Calculated properties

crystal	space group	case	functional	remark	result
MgBeSi2As4	I-4	neutral vacancy on the silicon sublattice (VSi) (site 2 of 2), vs. pure elements, 64 atoms/cell	PBEsol	doubtful	E_f 3.57 eV
Ag2ZnI4	Pmn21	-	HSE12	-	calculated maximum bandgap in the neighbourhood of the Fermi energy 3.628 eV; calculated HOMO-LUMO energy gap ΔE_HL 3.628 eV
Zr3Nb2Ge3 (zirconium niobium germanide)	P63/mcm	indium-on-germanium substitution (InGe), substituted fraction x = 1/12	r2SCAN+SOC	-	DOS near E_F (about ±0.4 eV) 0.532 states/eV per atom
pyrite-type MgO2	-	bromine-on-oxygen substitution (BrO), substituted fraction x = 1/32	SevenNet-l3i5 (machine-learned potential)	-	energy of substitution 2.58 eV
IrCo4 intermetallic	I4/mmm	-	PBEsol	-	DOS near E_F (about ±0.2 eV) 1.337 states/eV per atom; spin polarization P close to the Fermi level -29.09 %; arithmetic mean of the Voigt and Reuss shear moduli 135.0 GPa; Hill Young's modulus E_H 342.0 GPa; C11 467.8 GPa; C12 108.3 GPa
Mo2O2Br3Cl5	P1	-	revTPSS	doubtful: it includes the strain energy of another functional's geometry	ΔE_f -0.96 eV per atom
Mg2Cd3Te5 (magnesium cadmium telluride)	C2	(100) face, film 20.4 angstroms in thickness	r2SCAN	-	E_vac − E_CBM 4.13 eV
InSiS3	-	neutral silicon on the indium site (SiIn) in a sheet, 30-atom simulation cell	LDA	doubtful	vacuum work function 5.08 eV
Ge3C2	Imm2	-	r2SCAN	-	ΔE_f 0.46 eV per atom
Mg3PtAu2 intermetallic	P4/mmm	(110) face, film 4.5 angstroms in thickness	HSE06	doubtful	vacuum work function 3.76 eV
Ba2CuO3	Immm	Br substituting for O (next to 2 Cu), 1 in 15	MACE-MPA-0 (machine-learned potential)	-	energy of substitution 2.29 eV
LiLa2CuO2S2	P-4m2	neutral vacancy on the copper sublattice (VCu), 32-atom simulation cell	DSH	doubtful	total spin moment per cell 0.250 Bohr magnetons; maximum atom-resolved spin moment 0.026 Bohr magnetons
YIr6Ge3Si	P-6m2	neutral vacancy on the iridium sublattice (VIr) (12-fold site), 33-atom simulation cell	HSE06	-	DOS near E_F (about ±0.4 eV) 0.254 states/eV per atom
Ti3Mo3Ge2Si	P31m	neutral vacancy on the germanium sublattice (VGe), 27-atom simulation cell	r2SCAN	-	DOS near E_F (about ±0.4 eV) 0.674 states/eV per atom
Nb7Ir6	R-3m	-	PBEsol	without LO-TO splitting	highest Γ-point phonon frequency 290 cm⁻¹
RuZnSn4 intermetallic	I4/mcm	neutral zinc on the tin site (ZnSn), 24-atom simulation cell	vdW-DF3-opt2	doubtful	DOS near E_F (about ±0.4 eV) 0.241 states/eV per atom